Na2SrSnS4 [I-42m, no. 121] by PBEsol (remark: doubtful: the cell is unstable against strain in DFT) => elastic stiffness c11 66.81 GPa, elastic stiffness c12 12.44 GPa, elastic stiffness c13 17.90 GPa, elastic stiffness c33 83.15 GPa, elastic stiffness c44 5.90 GPa
Ba2CoSbO6 [Fm-3m, no. 225] by PET-OMat-S (machine-learned potential) (remark: not the ground state) => elastic stiffness c11 -118.9 GPa, elastic stiffness c12 235.7 GPa, elastic stiffness c44 89.52 GPa
BaPt2Li4 [I4/mmm, no. 139] by HSE06 (remark: doubtful: the cell is unstable against strain in DFT) => elastic stiffness c11 22.48 GPa, elastic stiffness c12 77.93 GPa, elastic stiffness c13 29.77 GPa, elastic stiffness c33 125.6 GPa, elastic stiffness c44 5.78 GPa
K2CdSnBi2 [P3m1, no. 156] by PBEsol => elastic stiffness c11 36.61 GPa, elastic stiffness c12 18.89 GPa, elastic stiffness c13 8.71 GPa, elastic stiffness c33 23.48 GPa, elastic stiffness c44 -0.42 GPa
MoVSi [P4/nmm, no. 129] by PBEsol (remark: doubtful: the cell is unstable against strain in DFT) => elastic stiffness c11 236.6 GPa, elastic stiffness c12 292.0 GPa, elastic stiffness c13 137.7 GPa, elastic stiffness c33 414.4 GPa, elastic stiffness c44 81.26 GPa
Nb2WTiC4 [P3m1, no. 156] by PBEsol (remark: doubtful: the cell is unstable against strain in DFT) => elastic stiffness c11 509.0 GPa, elastic stiffness c12 172.9 GPa, elastic stiffness c13 147.1 GPa, elastic stiffness c33 729.3 GPa, elastic stiffness c44 -24.61 GPa
RbLiO [F-43m, no. 216] by LDA (remark: doubtful: the cell is unstable against strain in DFT) => elastic stiffness c11 78.83 GPa, elastic stiffness c12 24.79 GPa, elastic stiffness c44 -237.9 GPa
Fe3In [Pm-3m] by HISS (remark: doubtful: the run may have ended in a false, metastable or unconverged electronic or spin state) => elastic stiffness c11 29.78 GPa, elastic stiffness c12 69.89 GPa, elastic stiffness c44 -134.8 GPa
CdZnOS [P4/nmm, no. 129] by MACE-MPA-0 (machine-learned potential) => elastic stiffness c11 1.54 GPa, elastic stiffness c12 216.2 GPa, elastic stiffness c13 35.74 GPa, elastic stiffness c33 83.00 GPa, elastic stiffness c44 13.92 GPa
Al5B2P2N5 [R3m, no. 160] by PET-MAD-S 1.6 (machine-learned potential) => elastic stiffness c11 191.6 GPa, elastic stiffness c12 191.1 GPa, elastic stiffness c13 94.55 GPa, elastic stiffness c33 407.1 GPa, elastic stiffness c44 51.99 GPa
InGa2SbN4 [R3m] by SevenNet-l3i5 (machine-learned potential) => elastic stiffness c11 198.9 GPa, elastic stiffness c12 116.2 GPa, elastic stiffness c13 88.56 GPa, elastic stiffness c33 263.6 GPa, elastic stiffness c44 -48.98 GPa
SnGeP2 [I-42d, no. 122] by PET-OMAD-S (machine-learned potential) (remark: doubtful: the cell is unstable against strain in DFT) => elastic stiffness c11 109.7 GPa, elastic stiffness c12 67.04 GPa, elastic stiffness c13 30.10 GPa, elastic stiffness c33 35.86 GPa, elastic stiffness c44 9.77 GPa
NbIr2 [I4/mmm] by PBEsol (remark: doubtful: the cell is unstable against strain in DFT) => elastic stiffness c11 244.6 GPa, elastic stiffness c12 383.6 GPa, elastic stiffness c13 218.7 GPa, elastic stiffness c33 462.1 GPa, elastic stiffness c44 93.02 GPa
MoRuNiAl [F-43m, no. 216] by PET-OMat-S (machine-learned potential) (remark: doubtful: the cell is unstable against strain in DFT) => elastic stiffness c11 171.3 GPa, elastic stiffness c12 226.5 GPa, elastic stiffness c44 79.81 GPa
CaZrO3 [R-3c, no. 167] by MACE-MPA-0 (machine-learned potential) => elastic stiffness c11 261.3 GPa, elastic stiffness c12 153.3 GPa, elastic stiffness c13 91.60 GPa, elastic stiffness c33 205.7 GPa, elastic stiffness c44 -0.33 GPa
LaBiCu2O2Te2 [P4mm] by PBEsol => elastic stiffness c11 143.2 GPa, elastic stiffness c12 48.27 GPa, elastic stiffness c13 53.79 GPa, elastic stiffness c33 87.67 GPa, elastic stiffness c44 -6.42 GPa
Ta2AuSi [P4/mmm, no. 123] by HSEsol (remark: doubtful: the cell is unstable against strain in DFT) => elastic stiffness c11 362.3 GPa, elastic stiffness c12 144.6 GPa, elastic stiffness c13 158.9 GPa, elastic stiffness c33 348.3 GPa, elastic stiffness c44 110.3 GPa
SnVS3Se [P3m1, no. 156] by rVV10 (remark: doubtful: the cell is unstable against strain in DFT) => elastic stiffness c11 70.28 GPa, elastic stiffness c12 40.12 GPa, elastic stiffness c13 11.17 GPa, elastic stiffness c33 34.88 GPa, elastic stiffness c44 -98.04 GPa
AgGeSb [F-43m] by PET-OMAD-S (machine-learned potential) => elastic stiffness c11 73.60 GPa, elastic stiffness c12 65.71 GPa, elastic stiffness c44 -16.25 GPa
Zn3MoO6 [R-3, no. 148] by PET-OMat-S (machine-learned potential) (remark: doubtful: the cell is unstable against strain in DFT) => elastic stiffness c11 147.6 GPa, elastic stiffness c12 151.7 GPa, elastic stiffness c13 95.16 GPa, elastic stiffness c33 145.5 GPa, elastic stiffness c44 14.34 GPa
YGa3Al2N6 [P-4m2] by PBEsol (remark: doubtful: the cell is unstable against strain in DFT) => elastic stiffness c11 328.3 GPa, elastic stiffness c12 53.92 GPa, elastic stiffness c13 140.3 GPa, elastic stiffness c33 237.6 GPa, elastic stiffness c44 -85.61 GPa
YMn2Hg [R3m, no. 160] by PBEsol (remark: doubtful: the cell is unstable against strain in DFT) => elastic stiffness c11 -174.8 GPa, elastic stiffness c12 -248.5 GPa, elastic stiffness c13 43.15 GPa, elastic stiffness c33 92.48 GPa, elastic stiffness c44 47.42 GPa
Ti2TaLi [P4/mmm, no. 123] by PBEsol (remark: doubtful: the cell is unstable against strain in DFT) => elastic stiffness c11 44.08 GPa, elastic stiffness c12 83.60 GPa, elastic stiffness c13 45.98 GPa, elastic stiffness c33 41.42 GPa, elastic stiffness c44 39.37 GPa
MgPt2In [P4/mmm, no. 123] by PET-MAD-S 1.6 (machine-learned potential) => elastic stiffness c11 130.1 GPa, elastic stiffness c12 139.6 GPa, elastic stiffness c13 100.7 GPa, elastic stiffness c33 213.9 GPa, elastic stiffness c44 64.35 GPa